DFT results

Q: What does HSE06 hybrid DFT give for V_Zn in wurtzite ZnO (charge +1, spin 3/2, about C3v symmetry, nucleus: Zn with 4 O at 1.96 to 1.98 Å, 4.84 Å from the atom with the most spin, mean of 6 alike) (remark: the isotropic part lacks core polarization)?
A: The principal ⁶⁷Zn hyperfine value (smallest in size) is -0.34 MHz, the principal ⁶⁷Zn hyperfine value (middle in size) is -0.59 MHz and the principal ⁶⁷Zn hyperfine value (largest in size) is -0.66 MHz.